Compound	Case	Theory	Remark	Isotropic ⁶⁷Zn hyperfine coupling [MHz]	Principal ⁶⁷Zn hyperfine value (smallest in size) [MHz]	Principal ⁶⁷Zn hyperfine value (middle in size) [MHz]	Principal ⁶⁷Zn hyperfine value (largest in size) [MHz]
amorphous Ga-Zn oxide (Ga:Zn = 1:5)	Zn atom (neighbours O at 1.94, 1.95 and 2.00 Å; nearest metal Zn at 2.51 Å; 2.19 Å from the defect) at an O vacancy holding one H (charge 0; as H on metal; the missing O was bonded to 5 Zn; nearest metals Zn at 2.0 Å, Zn at 2.2 Å, Zn at 2.2 Å, Zn at 2.4 Å and Zn at 2.5 Å)	HSE06 on r²SCAN geometries	not checked against measurements; a learned potential made the glass; it may ionize in a larger cell; the isotropic part lacks core polarization; this form is never the stable one in HSE06	243	231	236	263